Simulation summary

Task: estimate the r2SCAN molecular dynamics result for one impact of a neutral 25 eV Ar atom on α-cristobalite SiO$_2$(101) with 2.4 trimethylsilyl ether groups/nm² and 2.4 OH/nm² (normally incident, aim offset 0.1 Å from the highest Si atom, line passing H (2.2 Å above the top) at 0.87 Å and C (1.2 Å above the top) at 1.28 Å, slab 0 K, depth origin at the host's highest atom, increasing downward, negative above) (remark: one trajectory, not a mean).
Answer: distance from the projectile to its nearest atom (at 40.6 fs) 1.64 Å, distance from the projectile to its nearest atom (at 46.2 fs) 1.81 Å, distance from the projectile to its nearest atom (at 96.6 fs) 3.21 Å, distance from the projectile to its nearest atom (at 142.1 fs) 3.32 Å, distance from the projectile to its nearest atom (at 164.7 fs) 3.09 Å and distance from the projectile to its nearest atom (at 210.4 fs) 3.03 Å

Task: estimate the r2SCAN meta-GGA result for a Zn atom (bonded to 4 O; 3.81 Å from the defect) (the higher in shift of 2 such) at an O vacancy (charge 0; the missing O was bonded to 2 Ga and 1 Zn; nearest metals Ga at 1.4 Å, Ga at 1.7 Å, Zn at 2.1 Å, Ga at 3.5 Å and Ga at 3.8 Å) in a-GaZnO (Ga:Zn = 2:1) (remark: not checked against measurements; a learned potential made the glass; with the core hole its sign may differ).
Answer: initial-state Zn 1s binding-energy shift (relative to its element's mean in the defect-free film) 0.22 eV and initial-state Zn 1s binding-energy shift (relative to the same atom without the defect) -0.03 eV

Q: What does r2SCAN+rVV10 give for the added Hf atom (originally bonded to 6 F) carrying 1 CO on HfF$_4$(100) surface with one added formula unit of HfF$_4$ (1.52 nm^2 surface supercell)?
A: The Bader charge of the Hf atom is 2.86 e, the total Bader charge of the ligands is 0.07 e, the outward displacement of the Hf atom is 0.11 Å, the length of the Hf atom's shortest bond to the surface is 2.06 Å and the number of the Hf atom's remaining bonds to the surface is 4.

Task: estimate the GGA-PBEsol result for a supported Bi_4 cluster on NH$_2$- and NH-covered β-Si$_3$N$_4$(10-10) (4.5 and 4.5 per nm², respectively) (lowest-lying isomer found, unreacted with the support) (remark: the same calculation in r2SCAN+rVV10 missed its lab check).
Answer: binding energy per atom against isolated adatoms (positive if bound) 2.33 eV, energy to detach one atom as an isolated adatom 3.37 eV, binding energy per atom against free atoms (positive if bound) 2.48 eV and energy to split into adsorbed clusters of 2 and 2 atoms 2.68 eV

Q: What does r2SCAN+rVV10 give for an O atom (in CH2O; bonded to C, and to 3 Co of the surface) of the adsorbed product of the step OMe* → H2C=O* + H* (earlier: OMe is adsorbed alone) on bare Co(0001) (coverage 1.19 per nm²) (remark: the product may have lower forms)?
A: The bond length O-C is 1.36 Å, the shortest bond length O-Co (to the surface) is 1.99 Å, the longest bond length O-Co (to the surface) is 2.08 Å and the height above the adsorbate-free surface's top heavy atom is 1.5 Å.

Task: estimate the GGA-PBEsol result for the band of the rock of CH3 bonded to Al (the higher in wavenumber of 2 such; 2 modes per cell) at the reacting site before the step O-H* + O-AlMe2* → (O)2AlMe* + CH4 (earlier: AlMe3 monomer binds at O-H and loses Me as CH4) on a-InGaZnO$_4$ (6.9 OH/nm²) (supercell cross-section 1.2 nm²) (remark: such values missed their lab check in r2SCAN+rVV10; one small patch, and a learned potential made the glass).
Answer: harmonic wavenumber (intensity-weighted mean) 681 cm-1

Task: estimate the r2SCAN with HSE06 band edges result for Cr on Al's site in InAl3P4 in P-43m (an ordered alloy) (remark: this method missed its lab check on levels).
Answer: zero phonon line (hole capture at charge -1) 1.54 eV, relaxation energy (hole capture at charge -1) 0.18 eV, mean phonon energy (hole capture at charge -1) 36 meV, lower bound on the Huang Rhys factor (hole capture at charge -1) 5.1, classical barrier to nonradiative capture (hole capture at charge -1) 2.55 eV and emission width at 300 K (hole capture at charge -1) 0.24 eV

Task: estimate the r2SCAN+rVV10//rev-vdW-DF2 result for the reaction AlH(Cp)* → Al(Cp)* + H* on Al/Cu-terminated θ-CuAl2(101) (remark: this method puts whole depositions too far uphill).
Answer: reaction energy (each species adsorbed separately) -0.28 eV

Task: estimate the rev-vdW-DF2 result for bilayer CaCl$_2$ of CdI$_2$ type with parallel layers in AbC/AbC stacking (sites labeled bottom to top, uppercase for anions and lowercase for cations) (remark: not checked against measurements).
Answer: valence band maximum relative to the vacuum above -8.169 eV and conduction band minimum relative to the vacuum above -2.730 eV

Q: What does HSE06 on r2SCAN geometries give for an O atom (of a hydroxyl; neighbours Ga at 2.00 Å (which has 6 O), In at 2.14 Å (6 O); H at 0.979 Å; 0.98 Å from the defect) at interstitial H (charge +1; as a hydroxyl; nearest metals Ga at 2.5 Å, In at 2.5 Å, Ga at 2.7 Å, In at 2.7 Å and Ga at 3.0 Å) in amorphous In-Ga oxide (In:Ga = 3:1) (remark: such values missed their lab check; a learned potential made the glass; includes a lasting rearrangement of the glass; the sign means little, as η is near 1)?
A: The quadrupole coupling C_Q of ¹⁷O is 5.74 MHz and the field-gradient asymmetry η is 0.75.

Q: What does r2SCAN on r2SCAN+rVV10 geometries give for a Cl atom (bonded to Ga of the surface) of reacted SiHCl3 (split into Cl2HSi (on Ga and N) and Cl (on Ga)) on bare GaN(10-10) (coverage 1.01 per nm²) (remark: other products may be lower)?
A: The Bader charge of Cl (ground state) is -0.62 e, the Bader charge of Cl (with the core hole, counting its charge) is 0.07 e and the adsorbate's gain of Bader electrons with the core hole (which overstates the charge transfer) is 0.26.

Task: estimate the r2SCAN meta-GGA result for a Ti–vacancy defect pair (Ti$_\text{Hf}$–Vac$_\text{O}$) in zircon-type hafnium silicate (charge +2, atom: O with 2 Si at 1.65 to 1.76 Å and 1 Hf at 2.29 Å, 4.2 Å from the defect).
Answer: Bader charge of O (ground state) -1.61 e and change in the Bader charge of O (from the perfect crystal) -0.13 e